Compound, System, Method, Remark, Result
4H-silicon carbide, "nearest-neighbor B(Si)–Sc(Si) pair, 4H polytype, charge -1, spin 1/2, on the hexagonal site of Si and the quasi-cubic site of Si, about Cs symmetry, nucleus: C with 1 B at 1.82 Å, 3 Si at 1.92 to 1.93 Å and 1 Sc at 2.81 Å, 2.97 Å from the atom with the most spin", r²SCAN on HSE06 geometries, in a test radical the isotropic part was over 25% off the all-electron value, carbon-13 contact hyperfine coupling 27.8 MHz; ¹³C anisotropic hyperfine parameter b (A∥ = a + 2b) 5.32 MHz
cubic diamond (carbon), "Li(C), charge -1, spin 1, about Cs symmetry, nucleus: C with 3 C at 1.49 Å and 1 Li at 1.81 Å, with the most spin, mean of 2 alike", HSE06, -, carbon-13 contact hyperfine coupling 65.5 MHz; ¹³C anisotropic hyperfine parameter b (A∥ = a + 2b) 28.0 MHz; net spin within the atom's Voronoi cell 0.462 electrons; local s-channel spin population (PAW-sphere projection) 0.028 electrons; p-projected spin magnetization within the atom's PAW sphere 0.301 electrons